## M-phase (P21/c) HfO2 (110) film with 8 layers of metal ions and vacuum on both sides, surface loading of 1 HCl for every 38 Å² of each face
r2SCAN+rVV10 results
remark: not checked against measurements; sensitive to the arrangement of H; the k-mesh can miss a band edge
mean electron affinity χ of the two faces, referenced to the bulk conduction band minimum: 3.63 eV

## free-standing ZrO2 slab (parent phase: tetragonal P42/nmc, orientation: (001), cation layers: 6), reference cell for hkl: 3.6 × 3.6 × 5.2 Å, adsorbate loading per face: 2 NH3 per 26 Å²
r2SCAN+rVV10 results
remark: not checked against measurements; it may have no barrier to the lower form; sensitive to the arrangement of H; only metastable; the k-mesh can miss a band edge
mean electron affinity χ of the two faces, referenced to the bulk conduction band minimum: -0.08 eV

## free-standing TiO2 in the rutile structure (P42/mnm, (101) slab, thickness = 6 cation layers), 5 adsorbed H2O per face in a 2×1 cell (50 Å²)
one-shot HSE06 on r2SCAN+rVV10 orbitals and geometries results
remark: not checked against measurements; some molecules are loosely bound and turn easily; sensitive to the arrangement of H; one-shot gaps come out too wide in this compound; the k-mesh can miss a band edge
electron affinity χ on the side with the higher vacuum level: 2.92 eV
electron affinity χ at the face with the lower vacuum level: 2.66 eV
calculated bandgap (counting any surface states): 4.0 eV

## free-standing Hf0.5Zr0.5O2 slab (parent phase: tetragonal P42/nmc, orientation: (001), cation layers: 6), clean (1×2) surface unit cell, Hf planes alternating with Zr planes, indexed to a 3.6 × 3.6 × 5.2 Å bulk cell
one-shot HSE06 on r2SCAN+rVV10 orbitals and geometries results
remark: not checked against measurements; it may have no barrier to the lower form; only metastable; the k-mesh can miss a band edge
mean electron affinity χ of the two faces, referenced to the bulk conduction band minimum: 2.90 eV